Simulation summary

When an isolated slab with 6 metal-atom layers built from bulk P42/nmc Hf0.5Zr0.5O2 in the (101) orientation (indexed on a 3.6 × 3.6 × 5.2 Å cell, Hf and Zr in alternate planes, with 2 H2O taken up on each face, doped with 1 Ge for Hf per 45 Å² cell, dopants in the outermost cation layer at the face with the higher vacuum level before doping) is calculated with one-shot HSE06 on r2SCAN+rVV10 orbitals and geometries (remark: the same calculation in r2SCAN+rVV10 missed its lab check), the segregation energy of germanium relative to the middle of the film, negative if favourable is -0.322 eV per Ge.
We ran one-shot HSE06 on r2SCAN+rVV10 orbitals and geometries on a free-standing (110) film of 6 cation layers cut from rutile (P42/mnm) SnO2 (2×1 cell, bare, doped with 1 Ge for Sn per 43 Å² cell, dopants in the second cation layer) (remark: the same calculation in r2SCAN+rVV10 missed its lab check) and found that its segregation energy of germanium relative to the middle of the film, negative if favourable is -0.038 eV per Ge.
We ran r2SCAN+rVV10 on I41/amd TiO2 (anatase) as a freestanding (101) slab 6 cation layers thick (1 Ge (on Ti) per 39 Å² 2×1 cell, clean faces, dopants in the first cation layer) (remark: this method missed its lab check) and found that its segregation energy of germanium relative to the middle of the film, negative if favourable is 0.096 eV per Ge.